Relaxed structures from a DFT study of C on Si's site near the interface of SiO2 on 4H-SiC(1-100)

They can include metastable forms and reference structures, such as a clean host or a free molecule. Learned potentials proposed many of the starting structures, and made any amorphous part.

A periodic cell (C81H4O69Si111, charge +3, net moment 1 μB), relaxed in r2SCAN:
265
Lattice="12.3112 0 0 0 10.0772 0 -0.1149 0.7693 25.09" pbc="T T T"
Si 7.63 5.133 0.148
Si 4.541 5.272 0.148
C 7.825 7.045 0.144
C 4.645 7.191 0.138
C 1.501 7.185 0.228
H 3.06 10.037 0.169
Si 10.756 5.108 0.312
Si 1.497 5.293 0.298
C 10.74 7.009 0.307
C 6.092 4.579 1.045
Si 0.001 2.654 1.15
Si 6.112 2.692 1.133
Si 3.044 2.787 1.105
C 9.166 4.538 1.117
Si 3.075 7.771 1.129
Si 6.164 7.793 1.086
Si 9.198 2.69 1.223
C 0.003 4.546 1.165
C 3.054 4.682 1.177
Si -0.004 7.787 1.187
Si 9.227 7.807 1.232
C 3.066 9.636 1.192
C 12.25 9.65 1.183
C 6.195 9.66 1.156
C 9.215 9.666 1.173
Si 1.52 0.204 2.039
Si 4.609 0.212 2.025
C 1.547 2.096 2.027
C 4.569 2.107 2.003
Si 7.68 0.202 2.097
Si 10.748 0.201 2.1
C 7.65 2.09 2.072
C 10.761 2.089 2.071
Si -0.013 5.205 2.939
Si 6.128 5.218 2.868
Si 9.197 5.211 2.905
Si 3.065 5.254 2.939
C -0.014 7.107 2.932
C 3.077 7.144 2.913
C 6.173 7.12 2.857
C 9.226 7.112 2.937
Si 1.533 2.712 3.813
Si 4.59 2.714 3.798
Si 7.67 2.71 3.833
Si 10.76 2.709 3.835
C 1.53 4.603 3.836
C 4.607 4.606 3.805
C 7.664 4.6 3.799
C 10.745 4.598 3.813
Si 7.678 7.747 3.828
Si 10.771 7.745 3.848
Si 1.538 7.756 3.824
Si 4.618 7.761 3.793
C 1.522 9.641 3.819
C 4.619 9.646 3.806
C 7.691 9.629 3.85
C 10.756 9.628 3.854
Si -0.009 0.193 4.728
Si 3.068 0.192 4.706
Si 6.142 0.195 4.72
Si 9.223 0.19 4.744
C -0.009 2.087 4.711
C 3.065 2.087 4.704
C 6.132 2.086 4.7
C 9.22 2.085 4.723
Si 1.527 5.23 5.613
Si 4.61 5.23 5.585
Si 7.679 5.229 5.587
Si 10.756 5.228 5.596
C 1.539 7.125 5.604
C 4.623 7.127 5.577
C 7.689 7.121 5.595
C 10.766 7.119 5.613
Si -0.014 2.71 6.486
Si 3.064 2.71 6.478
Si 6.144 2.708 6.47
Si 9.228 2.709 6.498
C -0.021 4.598 6.497
C 3.076 4.601 6.499
C 6.143 4.596 6.474
C 9.225 4.597 6.485
Si -0.002 7.747 6.5
Si 3.084 7.747 6.493
Si 6.153 7.75 6.486
Si 9.226 7.747 6.5
C -0.009 9.634 6.502
C 3.071 9.634 6.487
C 6.153 9.636 6.494
C 9.232 9.634 6.513
C 4.61 2.082 7.347
C 1.52 2.083 7.366
C 7.685 2.082 7.371
C 10.771 2.088 7.403
Si 1.529 10.266 7.385
Si 4.609 10.264 7.373
Si 7.692 10.266 7.387
Si 10.77 10.27 7.405
Si 6.144 5.226 8.244
Si -0.022 5.227 8.28
Si 3.079 5.226 8.29
Si 9.232 5.228 8.265
C 0 7.119 8.275
C 3.097 7.12 8.287
C 6.169 7.118 8.261
C 9.23 7.121 8.278
Si 1.511 2.702 9.135
Si 4.614 2.709 9.101
Si 7.686 2.706 9.139
C 7.683 4.594 9.111
C 4.621 9.618 9.149
Si 10.779 2.709 9.19
C 1.515 4.59 9.159
C 4.634 4.6 9.188
C 10.751 4.597 9.21
Si 1.543 7.744 9.163
Si 4.654 7.737 9.173
Si 7.695 7.748 9.168
Si 10.772 7.745 9.164
C 1.527 9.63 9.165
C 7.701 9.633 9.169
C 10.777 9.637 9.187
C 3.075 2.049 9.936
C 6.135 2.071 9.992
Si 3.077 10.23 10.033
Si 6.15 10.269 10.016
C 0.011 2.096 10.117
C 9.222 2.078 10.051
Si 0.002 10.27 10.094
Si 9.239 10.263 10.069
Si 1.51 5.238 10.929
Si 7.664 5.228 10.852
C 1.557 7.127 10.941
C 10.774 7.136 10.936
Si 4.671 5.219 11.007
Si 10.759 5.252 11.007
C 4.716 7.122 10.992
C 7.701 7.125 10.978
Si 3.055 2.708 11.633
Si 6.087 2.667 11.748
Si 9.243 2.685 11.819
C 3.057 4.592 11.768
C 9.14 4.583 11.811
Si 3.13 7.696 11.814
Si 0 7.756 11.81
Si 9.262 7.759 11.844
C 3.092 9.571 11.821
C 6.161 9.69 11.806
Si 0.007 2.758 11.927
C 6.24 4.539 11.87
C -0.021 4.647 11.934
Si 6.232 7.846 11.869
C -0.001 9.62 11.882
C 9.242 9.661 11.889
C 4.532 2.094 12.625
C 1.635 2.039 12.674
C 7.643 2.098 12.693
C 10.765 2.084 12.726
Si 1.569 10.206 12.721
Si 4.59 10.289 12.689
Si 7.678 10.29 12.699
Si 10.794 10.287 12.799
O 8.729 5.043 13.155
O 3.308 6.923 13.267
O -0.038 7.107 13.309
O 9.245 7.395 13.431
Si 7.17 4.49 13.529
Si 2.988 5.333 13.486
Si 0.076 5.511 13.632
O 6.5 7.681 13.678
H 10.708 2.462 13.757
O 7.426 2.883 13.899
O 2.122 2.498 13.97
H 4.646 9.817 14.09
Si 3.762 2.768 14.168
O 1.556 5.234 14.207
O 1.695 9.681 14.241
O 7.577 9.597 14.262
O 3.985 4.39 14.361
O 10.817 9.856 14.36
C 7.157 8.398 14.541
O 6.507 5.14 14.794
O 11.356 5.09 14.792
O 4.208 2.047 15.511
O 7.339 7.976 15.74
Si 1.694 8.977 15.702
O 2.709 7.703 15.779
Si 11.102 9.41 15.893
O 0.153 8.531 15.991
Si 6.042 5.139 16.349
O 10.947 3.108 16.438
Si 11.304 4.691 16.365
O 9.779 8.657 16.424
O 5.026 6.396 16.474
O 2.228 10.083 16.77
O 11.342 0.596 16.852
Si 3.916 7.494 16.862
Si 4.169 2.808 16.95
O 5.449 3.773 16.973
O 2.912 3.809 17.092
O 0.428 4.912 17.111
O 7.447 5.206 17.083
O 10.131 5.511 17.105
Si 8.361 8.436 17.127
O 4.565 8.995 17.1
Si 11.608 2.038 17.463
O 0.861 2.391 17.674
Si 3.538 10.126 17.741
Si 1.481 3.887 17.823
Si 8.742 5.552 17.929
O 7.691 9.72 17.87
O 4.146 1.539 17.956
O 8.465 7.179 18.155
O 3.202 7.07 18.255
O 10.963 2.203 18.927
O 8.803 4.433 19.121
O 3.137 9.573 19.209
O 1.74 4.299 19.362
Si 7.965 10.238 19.433
Si 3.284 7.998 19.584
O 9.525 9.759 19.552
O 7.859 1.812 19.72
O 4.766 7.763 20.178
Si 8.508 3.28 20.265
O 11.646 8.158 20.348
O 6.964 9.335 20.393
Si 11.219 2.196 20.526
O 2.042 7.605 20.513
Si 10.619 9.386 20.684
Si 1.16 4.33 20.867
O 11.451 0.66 21.01
O 0.147 3.081 21.046
Si 6.09 8.089 21.029
O 9.841 2.838 21.081
O 0.346 5.732 21.072
Si 0.559 7.338 21.078
O 6.945 6.714 21.207
O 7.71 4.182 21.397
O 2.411 4.142 21.924
O 9.629 8.989 21.91
Si 7.761 5.639 22.113
O 9.223 6.402 22.33
O 5.544 8.378 22.526
O 0.557 7.905 22.595
Si 9.352 7.873 22.99
O 2.949 8.931 23.1
Si 2.742 4.504 23.46
Si 1.413 8.792 23.619
Si 4.491 8.938 23.588
O 4.097 5.418 23.735
O 7.291 5.473 23.677
O 0.792 10.311 23.68
O 4.956 10.507 23.748
O 7.657 0.888 23.853
O 10.51 0.869 23.881
O 1.466 5.427 23.895
O 8.02 8.254 23.923
H 10.706 5.47 23.99
O 10.574 8.157 24.056
Si 6.18 1.124 24.539
Si 12.003 1.051 24.544
Si 9.084 1.214 24.577
O 2.867 3.266 24.555
O 5.981 2.731 24.745
O -0.082 2.667 24.76
O 9.089 2.831 24.809

A periodic cell (C81H4O69Si111, charge +4), relaxed in r2SCAN:
265
Lattice="12.3112 0 0 0 10.0772 0 -0.1149 0.7693 25.09" pbc="T T T"
Si 7.631 5.114 0.132
Si 4.54 5.27 0.144
C 7.87 7.025 0.104
C 4.654 7.191 0.134
C 1.493 7.186 0.224
H 3.058 10.042 0.166
Si 10.751 5.087 0.3
Si 1.496 5.293 0.294
C 10.722 6.991 0.278
C 6.094 4.583 1.042
Si 0 2.655 1.147
Si 6.111 2.693 1.133
Si 3.042 2.791 1.102
C 9.164 4.535 1.117
Si 3.07 7.777 1.133
Si 6.142 7.808 1.112
Si 9.195 2.686 1.225
C 0 4.549 1.161
C 3.053 4.687 1.177
Si -0.001 7.798 1.194
Si 9.221 7.833 1.249
C 3.065 9.64 1.189
C 6.197 9.665 1.155
C 9.214 9.676 1.172
C 12.246 9.654 1.181
Si 1.519 0.209 2.04
Si 4.603 0.219 2.028
C 1.546 2.1 2.026
C 4.568 2.111 2.002
Si 7.676 0.21 2.103
Si 10.749 0.209 2.104
C 7.648 2.094 2.074
C 10.761 2.093 2.072
Si 6.127 5.22 2.869
Si 9.194 5.212 2.904
Si 12.294 5.208 2.938
Si 3.063 5.258 2.938
C 3.074 7.148 2.913
C 6.172 7.123 2.862
C 9.222 7.115 2.933
C 12.29 7.111 2.93
Si 1.531 2.717 3.813
Si 4.588 2.719 3.799
Si 7.668 2.715 3.836
Si 10.758 2.713 3.837
C 1.526 4.608 3.834
C 4.604 4.611 3.803
C 7.662 4.606 3.799
C 10.741 4.603 3.812
Si 1.534 7.761 3.825
Si 4.61 7.768 3.799
Si 7.674 7.754 3.835
C 1.52 9.645 3.819
C 4.617 9.651 3.807
Si 10.769 7.751 3.853
C 7.689 9.634 3.852
C 10.754 9.633 3.855
Si -0.01 0.197 4.73
Si 3.066 0.197 4.709
Si 6.14 0.201 4.723
Si 9.222 0.196 4.747
C -0.011 2.091 4.711
C 3.063 2.091 4.704
C 6.13 2.092 4.701
C 9.218 2.09 4.723
Si 1.525 5.234 5.613
Si 4.608 5.236 5.586
Si 7.676 5.234 5.59
Si 10.752 5.232 5.597
C 1.534 7.128 5.604
C 4.62 7.132 5.578
C 7.687 7.125 5.596
C 10.762 7.123 5.613
Si -0.013 2.712 6.487
Si 3.062 2.714 6.479
Si 6.141 2.714 6.472
Si 9.227 2.713 6.499
C -0.025 4.601 6.496
C 3.071 4.605 6.499
C 6.138 4.602 6.474
C 9.221 4.601 6.486
Si -0.006 7.751 6.5
Si 3.081 7.752 6.494
Si 6.15 7.756 6.486
Si 9.223 7.752 6.5
C -0.009 9.637 6.503
C 3.07 9.639 6.489
C 6.151 9.642 6.494
C 9.231 9.638 6.514
C 4.607 2.088 7.348
C 1.518 2.085 7.367
C 7.683 2.088 7.371
C 10.77 2.089 7.4
Si 1.529 10.268 7.387
Si 4.609 10.27 7.375
Si 7.691 10.273 7.386
Si 10.771 10.269 7.404
Si 6.139 5.236 8.243
Si -0.019 5.232 8.277
Si 3.076 5.232 8.29
Si 9.228 5.235 8.264
C -0.003 7.121 8.277
C 3.095 7.125 8.288
C 6.168 7.127 8.26
C 9.228 7.125 8.277
Si 1.513 2.702 9.135
Si 4.607 2.717 9.101
Si 7.681 2.716 9.135
C 7.677 4.601 9.113
Si 10.791 2.707 9.18
C 1.509 4.59 9.161
C 4.629 4.607 9.19
C 10.744 4.593 9.212
Si 1.542 7.747 9.165
Si 4.653 7.744 9.173
Si 10.765 7.743 9.167
Si 7.695 7.755 9.168
C 1.529 9.633 9.167
C 4.624 9.626 9.152
C 7.703 9.643 9.169
C 10.78 9.636 9.187
C 3.072 2.053 9.941
C 6.133 2.081 9.99
C 9.221 2.086 10.044
Si 3.079 10.233 10.036
Si 6.154 10.279 10.016
C 0.009 2.094 10.119
Si 0.007 10.265 10.096
Si 9.248 10.257 10.069
Si 7.641 5.25 10.843
Si 1.511 5.242 10.929
C 1.555 7.128 10.942
C 10.768 7.124 10.941
Si 4.654 5.235 11.008
Si 10.786 5.248 10.996
C 4.715 7.134 10.993
C 7.701 7.139 10.973
Si 3.05 2.711 11.638
Si 6.067 2.682 11.736
Si 9.284 2.661 11.792
C 3.05 4.596 11.773
C 9.095 4.581 11.838
Si 3.13 7.703 11.818
Si -0.001 7.751 11.819
C 3.098 9.574 11.824
C 6.172 9.712 11.811
Si 0.022 2.754 11.928
C -0.029 4.64 11.942
C 6.227 4.554 11.875
Si 9.257 7.75 11.899
Si 6.236 7.855 11.873
C 0.003 9.615 11.883
C 9.254 9.671 11.88
C 4.53 2.103 12.631
C 1.63 2.034 12.681
C 7.623 2.122 12.704
C 10.759 2.079 12.728
Si 1.578 10.203 12.727
Si 4.594 10.295 12.695
Si 7.707 10.274 12.702
Si 10.807 10.273 12.805
O 8.75 4.956 13.159
O 3.308 6.927 13.268
O -0.034 7.106 13.315
O 9.22 7.35 13.435
Si 7.131 4.517 13.525
Si 2.983 5.34 13.494
Si 0.071 5.512 13.644
O 6.498 7.68 13.668
H 10.692 2.464 13.757
O 7.485 2.898 13.87
O 2.118 2.504 13.973
H 4.655 9.825 14.096
Si 3.754 2.774 14.179
O 1.552 5.235 14.212
O 1.707 9.674 14.243
O 7.598 9.587 14.256
O 3.983 4.396 14.362
O 10.833 9.879 14.37
C 7.183 8.38 14.529
O 6.493 5.123 14.81
O 11.348 5.076 14.791
O 4.221 2.054 15.514
O 7.355 7.957 15.725
Si 1.702 8.97 15.706
O 2.719 7.697 15.784
Si 11.111 9.403 15.899
O 0.161 8.523 15.986
O 10.954 3.093 16.432
Si 11.307 4.677 16.366
Si 6.042 5.135 16.377
O 9.788 8.646 16.419
O 5.034 6.395 16.492
O 2.232 10.079 16.771
O 11.348 0.58 16.87
Si 3.919 7.491 16.874
Si 4.171 2.804 16.962
O 5.452 3.769 16.995
O 2.913 3.804 17.093
O 0.433 4.902 17.103
O 7.462 5.194 17.077
O 10.139 5.498 17.11
Si 8.371 8.422 17.12
O 4.568 8.991 17.114
Si 11.613 2.029 17.466
O 0.865 2.383 17.68
Si 3.537 10.122 17.75
Si 1.482 3.88 17.824
Si 8.752 5.544 17.931
O 7.693 9.707 17.857
O 4.147 1.533 17.963
O 8.471 7.169 18.152
O 3.2 7.066 18.264
O 10.961 2.209 18.926
O 8.806 4.427 19.124
O 3.13 9.569 19.217
O 1.736 4.299 19.362
Si 7.969 10.229 19.417
O 9.531 9.754 19.536
Si 3.282 7.996 19.591
O 7.861 1.801 19.705
O 4.764 7.763 20.188
Si 8.507 3.264 20.256
O 11.654 8.154 20.334
O 6.974 9.326 20.386
Si 11.218 2.195 20.525
O 2.049 7.6 20.531
Si 10.631 9.385 20.66
Si 1.157 4.328 20.866
O 11.456 0.657 21.002
Si 6.094 8.088 21.023
O 9.834 2.824 21.084
O 0.143 3.081 21.052
O 0.343 5.73 21.078
Si 0.56 7.335 21.076
O 6.947 6.71 21.207
O 7.697 4.162 21.387
O 2.411 4.14 21.922
O 9.643 8.979 21.891
Si 7.754 5.617 22.095
O 9.225 6.376 22.315
O 5.564 8.383 22.529
O 0.54 7.91 22.595
Si 9.361 7.85 22.944
O 2.951 8.921 23.1
Si 2.742 4.504 23.453
Si 1.412 8.794 23.609
Si 4.496 8.94 23.578
O 4.096 5.42 23.733
O 7.292 5.459 23.665
O 0.795 10.313 23.681
O 4.951 10.51 23.749
O 7.656 0.881 23.853
O 10.509 0.865 23.879
O 1.467 5.43 23.892
O 8.049 8.248 23.921
H 10.7 5.448 23.978
O 10.549 8.153 24.058
Si 6.178 1.127 24.533
Si 12.003 1.055 24.537
Si 9.083 1.218 24.569
O 2.866 3.269 24.554
O 5.984 2.733 24.745
O -0.086 2.67 24.758
O 9.086 2.833 24.808

A periodic cell (C81H4O69Si111, charge -1, net moment 1 μB), relaxed in r2SCAN:
265
Lattice="12.3112 0 0 0 10.0772 0 -0.1149 0.7693 25.09" pbc="T T T"
C 4.612 7.193 0.138
Si 7.621 5.163 0.181
Si 4.526 5.275 0.17
C 7.759 7.066 0.203
C 1.494 7.187 0.235
H 3.036 10.038 0.177
Si 10.748 5.144 0.347
Si 1.476 5.296 0.323
C 10.741 7.039 0.357
C 6.072 4.576 1.047
Si 6.094 2.695 1.147
Si 3.025 2.785 1.134
C 9.152 4.543 1.124
Si 3.062 7.767 1.129
Si 6.165 7.772 1.057
Si 9.184 2.7 1.235
Si 12.291 2.654 1.169
C 12.297 4.54 1.177
C 3.034 4.679 1.184
Si 9.215 7.758 1.198
Si 12.281 7.764 1.181
C 3.044 9.636 1.199
C 12.234 9.642 1.194
C 6.168 9.657 1.163
C 9.192 9.654 1.181
Si 4.593 0.205 2.031
C 1.525 2.092 2.042
C 4.549 2.105 2.014
Si 1.499 0.197 2.05
Si 7.664 0.192 2.098
Si 10.723 0.187 2.104
C 7.631 2.09 2.078
C 10.74 2.083 2.083
Si 6.116 5.224 2.874
Si 9.179 5.217 2.915
C 3.061 7.143 2.916
C 6.153 7.121 2.854
C 9.213 7.111 2.948
C 12.29 7.106 2.94
Si 12.286 5.207 2.953
Si 3.048 5.257 2.951
Si 1.511 2.714 3.833
Si 4.569 2.715 3.812
Si 7.649 2.712 3.845
Si 10.739 2.708 3.848
C 1.514 4.603 3.846
C 4.589 4.606 3.809
C 7.646 4.598 3.804
C 10.729 4.596 3.822
Si 7.669 7.74 3.815
Si 10.753 7.737 3.841
Si 1.519 7.752 3.829
Si 4.608 7.758 3.788
C 1.502 9.64 3.827
C 4.597 9.645 3.81
C 7.67 9.628 3.852
C 10.738 9.625 3.859
Si 3.051 0.189 4.709
Si 6.125 0.192 4.718
Si 9.206 0.186 4.743
Si 12.281 0.189 4.732
C 3.041 2.085 4.713
C 6.108 2.085 4.704
C 9.197 2.083 4.73
C 12.277 2.087 4.723
Si 1.51 5.228 5.625
Si 4.593 5.233 5.592
Si 7.663 5.226 5.592
Si 10.741 5.231 5.607
C 1.519 7.124 5.616
C 4.606 7.128 5.577
C 7.675 7.12 5.594
C 10.754 7.121 5.615
Si 3.039 2.713 6.485
Si 6.123 2.71 6.473
Si 9.204 2.712 6.504
Si 12.276 2.714 6.498
C 3.057 4.602 6.505
C 6.124 4.597 6.475
C 9.208 4.6 6.491
C 12.272 4.602 6.51
Si -0.025 7.749 6.514
Si 3.068 7.749 6.494
Si 6.142 7.751 6.484
Si 9.214 7.75 6.5
C -0.026 9.636 6.508
C 3.053 9.637 6.489
C 6.136 9.638 6.49
C 9.217 9.637 6.513
C 4.586 2.084 7.347
C 1.495 2.085 7.376
C 7.66 2.084 7.373
C 10.746 2.094 7.413
Si 1.513 10.265 7.385
Si 4.594 10.264 7.367
Si 7.675 10.266 7.383
Si 10.753 10.271 7.406
Si 6.127 5.232 8.243
Si 3.065 5.232 8.291
Si 9.219 5.237 8.269
Si 12.267 5.235 8.293
C -0.032 7.125 8.308
C 3.078 7.125 8.289
C 6.156 7.123 8.259
C 9.22 7.127 8.282
Si 1.491 2.705 9.144
Si 4.596 2.713 9.101
Si 7.665 2.714 9.139
C 7.665 4.603 9.106
C 4.609 9.623 9.14
Si 10.752 2.722 9.203
C 1.498 4.596 9.164
C 4.614 4.601 9.182
C 10.734 4.613 9.227
Si 4.643 7.74 9.168
Si 1.525 7.752 9.165
Si 7.685 7.757 9.166
Si 10.733 7.758 9.206
C 1.514 9.636 9.168
C 7.691 9.64 9.161
C 10.765 9.646 9.19
C 3.054 2.054 9.935
C 6.112 2.074 9.982
C 9.197 2.09 10.044
Si 3.071 10.234 10.024
Si 6.142 10.27 10.011
C -0.013 2.106 10.124
Si -0.009 10.278 10.092
Si 9.223 10.283 10.058
Si 7.659 5.239 10.85
Si 1.494 5.243 10.93
C 1.533 7.133 10.95
Si 4.661 5.223 10.996
Si 10.721 5.261 11.034
C 4.699 7.121 10.978
C 7.696 7.14 10.963
C 10.705 7.157 11.039
Si 3.043 2.707 11.629
Si 6.075 2.669 11.735
Si 9.212 2.687 11.818
C 3.043 4.594 11.765
C 9.124 4.566 11.796
Si 3.129 7.702 11.797
Si -0.02 7.773 11.824
C 3.093 9.573 11.812
C 6.154 9.691 11.785
C 9.238 9.704 11.85
Si -0.009 2.762 11.937
C 6.221 4.543 11.851
C -0.039 4.658 11.942
Si 6.226 7.831 11.891
Si 9.156 7.838 11.927
C -0.002 9.633 11.887
C 4.518 2.096 12.62
C 1.615 2.051 12.664
C 7.614 2.105 12.679
C 10.744 2.095 12.729
Si 1.581 10.226 12.693
Si 4.606 10.281 12.675
Si 7.668 10.309 12.692
Si 10.783 10.301 12.784
O 8.692 5.004 13.157
O 3.291 6.927 13.256
O 12.245 7.121 13.334
Si 7.148 4.477 13.502
Si 2.984 5.336 13.469
Si 0.08 5.519 13.621
O 6.559 7.619 13.557
O 8.859 7.667 13.603
H 10.678 2.474 13.759
O 7.334 2.873 13.907
O 2.115 2.511 13.976
H 4.653 9.826 14.081
Si 3.756 2.77 14.15
O 1.555 5.257 14.213
C 7.7 8.175 14.225
O 7.662 9.576 14.181
O 1.743 9.721 14.229
O 3.963 4.396 14.369
O 10.877 9.844 14.355
O 6.46 5.14 14.758
O 11.377 5.111 14.812
O 4.206 2.074 15.516
O 7.656 7.835 15.586
O 2.848 7.755 15.739
Si 1.795 9 15.668
Si 11.21 9.398 15.872
O 0.269 8.522 15.977
Si 6.114 5.143 16.321
O 11.037 3.104 16.438
Si 11.37 4.691 16.371
O 9.956 8.638 16.514
O 5.146 6.427 16.553
O 11.495 0.6 16.81
O 2.311 10.1 16.759
Si 4.217 2.834 16.944
Si 4.02 7.532 16.853
O 5.494 3.797 16.982
O 7.563 5.111 16.98
Si 8.438 8.361 16.982
O 2.973 3.844 17.139
O 0.495 4.92 17.118
O 4.652 9.027 17.144
O 10.22 5.483 17.165
Si 11.693 2.029 17.456
O 0.933 2.407 17.718
Si 3.604 10.149 17.748
O 7.771 9.65 17.792
Si 1.539 3.908 17.852
Si 8.783 5.527 17.901
O 4.201 1.568 17.966
O 8.487 7.138 18.093
O 3.219 7.109 18.205
O 11.007 2.162 18.905
O 8.798 4.409 19.103
O 3.172 9.593 19.211
O 1.776 4.32 19.393
Si 7.986 10.182 19.356
O 9.546 9.747 19.549
Si 3.294 8.004 19.556
O 7.87 1.778 19.673
O 4.768 7.732 20.147
Si 8.5 3.259 20.248
O 6.962 9.298 20.321
O 2.03 7.598 20.448
O 11.643 8.148 20.353
Si 11.227 2.168 20.511
Si 10.605 9.366 20.71
Si 1.164 4.33 20.889
O 9.844 2.811 21.044
O 0.147 3.076 21.021
Si 6.086 8.074 21.016
O 11.458 10.719 21.011
O 0.35 5.731 21.074
Si 0.567 7.341 21.075
O 6.919 6.69 21.213
O 7.732 4.182 21.392
O 9.608 8.979 21.915
O 2.397 4.13 21.954
Si 7.773 5.646 22.139
O 9.216 6.425 22.326
O 5.494 8.402 22.48
O 0.605 7.907 22.573
Si 9.343 7.892 23.054
O 2.933 8.963 23.1
Si 2.723 4.505 23.499
Si 1.404 8.795 23.645
Si 4.476 8.938 23.599
O 4.077 5.417 23.744
O 7.293 5.471 23.693
O 0.763 10.309 23.681
O 4.955 10.506 23.744
O 7.641 0.902 23.861
O 10.49 0.875 23.887
O 1.443 5.426 23.909
O 7.972 8.242 23.893
H 10.691 5.5 24.024
O 10.626 8.129 24.024
Si 11.979 1.04 24.57
Si 6.167 1.12 24.565
Si 9.066 1.206 24.608
O 2.847 3.26 24.573
O -0.098 2.66 24.773
O 5.956 2.73 24.754
O 9.075 2.828 24.821
